Computed values

orthorhombic RaEuTa₂O₇ in Immm, No. 71 by r2SCAN meta-GGA -> electron occupation of the 2p subshell per oxygen atom 4.9, occupied O 2p band centre relative to EF -5.40 eV
rhombohedral CuIn₂SbO₆ in R3, No. 146 by r2SCAN meta-GGA -> electron occupation of the 3d subshell per copper atom 9.7, occupied Cu 3d band centre relative to EF -0.56 eV, electron occupation of the 5s subshell per indium atom 0.6, occupied In 5s band centre relative to EF -7.28 eV, electron occupation of the 5p subshell per indium atom 0.7, occupied In 5p band centre relative to EF -5.60 eV
Tc2P3 in C2/m by r2SCAN meta-GGA -> electron occupation of the 4d subshell per technetium atom 6.2, occupied Tc 4d band centre relative to EF -3.37 eV, electron occupation of the 3p subshell per phosphorus atom 3.3, occupied P 3p band centre relative to EF -4.74 eV
cubic NaOsF₆ in Fm-3m, No. 225 by r2SCAN meta-GGA -> electron occupation of the 5d subshell per osmium atom 4.9, band center ε_5d − E_VBM of occupied Os states -4.39 eV, electron occupation of the 2p subshell per fluorine atom 5.5, band center ε_2p − E_VBM of occupied F states -3.99 eV
Sc2Pd2Bi in P4/mbm by r2SCAN meta-GGA -> electron occupation of the 6p subshell per bismuth atom 3.6, occupied Bi 6p band centre relative to EF -3.47 eV
orthorhombic Zr₃Rh₅ in Cmcm, No. 63 by r2SCAN meta-GGA -> electron occupation of the 4d subshell per zirconium atom 2.8, occupied Zr 4d band centre relative to EF -2.97 eV, electron occupation of the 4d subshell per rhodium atom 8.3, occupied Rh 4d band centre relative to EF -2.72 eV
tetragonal FeNi₂CuN in P4/mmm, No. 123 by r2SCAN meta-GGA -> electron occupation of the 2p subshell per nitrogen atom 4.3, occupied N 2p band centre relative to EF -6.94 eV
orthorhombic Cs₂KTe₃ in Cmcm, No. 63 by r2SCAN+rVV10 -> electron occupation of the 5p subshell per cesium atom 6.0, occupied Cs 5p band centre relative to EF -9.05 eV, electron occupation of the 3p subshell per potassium atom 6.0, occupied K 3p band centre relative to EF -14.41 eV, electron occupation of the 5s subshell per tellurium atom 1.9, occupied Te 5s band centre relative to EF -10.40 eV
triclinic C₉H₈INO₂S in P-1, No. 2 by r2SCAN+rVV10 -> electron occupation of the 2p subshell per carbon atom 2.7, band center ε_2p − E_VBM of occupied C states -4.80 eV, electron occupation of the 1s subshell per hydrogen atom 0.7, band center ε_1s − E_VBM of occupied H states -4.73 eV, electron occupation of the 2p subshell per oxygen atom 4.5, band center ε_2p − E_VBM of occupied O states -3.84 eV
Ba3Ag in P4/mmm by r2SCAN meta-GGA -> electron occupation of the 5p subshell per barium atom 6.0, occupied Ba 5p band centre relative to EF -14.62 eV, electron occupation of the 4d subshell per silver atom 9.9, occupied Ag 4d band centre relative to EF -4.79 eV
monoclinic KYSnSe₄ in P2₁, No. 4 by r2SCAN+rVV10 -> electron occupation of the 4p subshell per selenium atom 4.7, band center ε_4p − E_VBM of occupied Se states -1.74 eV
orthorhombic CaZn₂Ga₃ in Immm, No. 71 by r2SCAN meta-GGA -> electron occupation of the 3d subshell per zinc atom 9.9, occupied Zn 3d band centre relative to EF -7.76 eV, electron occupation of the 4s subshell per gallium atom 1.4, occupied Ga 4s band centre relative to EF -6.16 eV, electron occupation of the 4p subshell per gallium atom 2.6, occupied Ga 4p band centre relative to EF -3.23 eV
triclinic C₂₂H₂₄Cd₂N₆O₁₄ in P-1, No. 2 by r2SCAN+rVV10 -> electron occupation of the 2p subshell per nitrogen atom 3.3, band center ε_2p − E_VBM of occupied N states -4.85 eV, electron occupation of the 1s subshell per hydrogen atom 0.5, band center ε_1s − E_VBM of occupied H states -6.50 eV, electron occupation of the 4d subshell per cadmium atom 10, band center ε_4d − E_VBM of occupied Cd states -6.47 eV
triclinic C₁₈H₁₀Cl₂N₄O₄ in P-1, No. 2 by r2SCAN+rVV10 -> electron occupation of the 2p subshell per nitrogen atom 3.6, band center ε_2p − E_VBM of occupied N states -3.67 eV, electron occupation of the 3p subshell per chlorine atom 5.1, band center ε_3p − E_VBM of occupied Cl states -3.26 eV
hexagonal La₂Ni₃Si in P6₃/mmc, No. 194 by r2SCAN meta-GGA -> electron occupation of the 3p subshell per silicon atom 3.0, occupied Si 3p band centre relative to EF -3.16 eV
monoclinic Ba₆Y₂Al₄O₁₅ in P2/c, No. 13 by r2SCAN meta-GGA -> electron occupation of the 5p subshell per barium atom 5.9, band center ε_5p − E_VBM of occupied Ba states -10.50 eV, electron occupation of the 4d subshell per yttrium atom 1.3, band center ε_4d − E_VBM of occupied Y states -2.24 eV, electron occupation of the 3p subshell per aluminum atom 0.8, band center ε_3p − E_VBM of occupied Al states -2.49 eV
triclinic ordered Ge₀.₄₃₇₅Si₀.₅₆₂₅ in P1, No. 1 by r2SCAN meta-GGA -> electron occupation of the 4s subshell per germanium atom 1.3, band center ε_4s − E_VBM of occupied Ge states -9.33 eV, electron occupation of the 4p subshell per germanium atom 2.8, band center ε_4p − E_VBM of occupied Ge states -3.66 eV, electron occupation of the 3p subshell per silicon atom 2.7, band center ε_3p − E_VBM of occupied Si states -3.86 eV
orthorhombic Ir₂GeSb in Pmc2₁, No. 26 by r2SCAN meta-GGA -> electron occupation of the 5d subshell per iridium atom 8.2, occupied Ir 5d band centre relative to EF -3.07 eV, electron occupation of the 4s subshell per germanium atom 1.5, occupied Ge 4s band centre relative to EF -9.30 eV, electron occupation of the 4p subshell per germanium atom 2.7, occupied Ge 4p band centre relative to EF -4.25 eV
orthorhombic Mg₂CuAu₃ in Cmmm, No. 65 by r2SCAN meta-GGA -> electron occupation of the 3d subshell per copper atom 9.8, occupied Cu 3d band centre relative to EF -2.49 eV, electron occupation of the 5d subshell per gold atom 9.8, occupied Au 5d band centre relative to EF -4.99 eV
AgScP2O7 in C2 by r2SCAN meta-GGA -> electron occupation of the 2p subshell per oxygen atom 5.0, band center ε_2p − E_VBM of occupied O states -4.44 eV
orthorhombic Mg₅HfPt₆ in Cmmm, No. 65 by r2SCAN meta-GGA -> electron occupation of the 5d subshell per hafnium atom 3.1, occupied Hf 5d band centre relative to EF -3.88 eV, electron occupation of the 5d subshell per platinum atom 9.2, occupied Pt 5d band centre relative to EF -3.78 eV
MnSc2S4 in C2/m by r2SCAN meta-GGA -> electron occupation of the 3d subshell per manganese atom 5.3, band center ε_3d − E_VBM of occupied Mn states -2.69 eV, electron occupation of the 3d subshell per scandium atom 1.6, electron occupation of the 3p subshell per sulfur atom 4.9, band center ε_3p − E_VBM of occupied S states -2.59 eV
LiAcNpO5 in C2/c by r2SCAN+U -> electron occupation of the 6d subshell per actinium atom 1.0, band center ε_6d − E_VBM of occupied Ac states -2.47 eV, electron occupation of the 5f subshell per actinium atom 0.4, band center ε_5f − E_VBM of occupied Ac states -1.86 eV, electron occupation of the 6d subshell per neptunium atom 1.6, band center ε_6d − E_VBM of occupied Np states -3.23 eV
tetragonal InPTe₄ in P-42c, No. 112 by r2SCAN+rVV10 -> electron occupation of the 5s subshell per tellurium atom 1.8, band center ε_5s − E_VBM of occupied Te states -10.40 eV, electron occupation of the 5p subshell per tellurium atom 4.2, band center ε_5p − E_VBM of occupied Te states -2.05 eV